DFT results

Task: estimate the PBEsol result for Al5P4As (space group I-4).
Answer: V/N 20.9 A^3/atom